| crystal | case | theory | remark | result |
|---|---|---|---|---|
| Bi_Ga in free-standing monolayer GaSe | - | rev-vdW-DF2 | its spin or shape changed in this method; such values missed their lab check | transition level above valence band (0/-1) 2.13 eV; transition level below conduction band (0/-1) -0.27 eV; transition level relative to the vacuum level (0/-1) -3.89 eV; transition level above valence band (-1/-2) 2.72 eV; transition level below conduction band (-1/-2) -0.85 eV; transition level relative to the vacuum level (-1/-2) -3.30 eV |
| InGaZnO4 (amorphous) | O atom (bonded to 2 In and 2 Zn; 2.82 Å from the defect) at an O vacancy (charge 0; the missing O was bonded to 3 In and 1 Ga; nearest metals Ga at 1.4 Å, In at 1.9 Å, In at 2.2 Å, In at 2.6 Å and Ga at 3.4 Å) | r²SCAN | such values missed their lab check; a learned potential made the glass | quadrupole coupling C_Q of ¹⁷O 3.36 MHz; field-gradient asymmetry η 0.41 |